An N dangling bond (backed by three Ga) (charge 0; spin moment 1 μB; 1.1 Å into the GaN from the interface at the N face (000-1) of GaN; nearest its centre are N at 0.0 Å, Ga at 1.9 Å and Ga at 1.9 Å) in a stack of SiO2/GaN stack with interfaces on the polar GaN faces was studied in PBEsol on HSE06 geometries (remark: atoms' shifts narrowly missed their lab check; one small model of the interface), where its defect-induced N 1s BE shift in the initial-state approximation (one atom, 0.0 Å from the defect center) equals 0.47 eV, its defect-induced Ga 2p XPS binding energy shift in the initial-state approximation, averaged over the 2 atoms forming the lower-valued of 2 sets located 1.9 Å from the center of the defect equals -0.06 eV, its defect-induced chemical shift of the gallium 2p binding energy (initial state, one atom, higher-valued of 2 environments at 1.9 Å from the defect centre) equals -0.02 eV, its defect-induced Ga 2p BE shift in the initial-state approximation (one atom, 2.9 Å from the defect center) equals -0.01 eV, its defect-induced N 1s BE shift without final-state effects (mean of 2 atoms 2.9 Å from the defect center) equals 0.03 eV and its defect-induced N 1s BE shift in the initial-state approximation (one atom, 3.0 Å from the defect center) equals 0.02 eV.
Within PBEsol on HSE06 geometries, an N vacancy (charge 0; spin moment 1 μB; 3.0 Å into the amorphous Si4O5N2 from the interface; nearest its centre are O at 0.2 Å, Si at 1.6 Å and Si at 1.8 Å) in a stack of Si(001) with an overlayer of Si4O5N2 (remark: atoms' shifts narrowly missed their lab check; one small model of the interface; atoms move off their sites) is found to have a defect-induced N 1s BE shift in the initial-state approximation (one atom, 2.8 Å from the defect center) of -0.20 eV, a defect-induced O 1s BE shift without final-state effects (mean of 2 atoms 2.8 Å from the defect center) of -0.05 eV, a defect-induced Si 2p BE shift in the initial-state approximation (one atom, 2.9 Å from the defect center) of 0.05 eV, a defect-induced O 1s BE shift in the initial-state approximation (one atom, 3.0 Å from the defect center) of 0.10 eV, a defect-induced Si 2p BE shift in the initial-state approximation (one atom, 3.0 Å from the defect center) of 0.40 eV and a defect-induced N 1s BE shift in the initial-state approximation (one atom, 3.1 Å from the defect center) of 0.12 eV.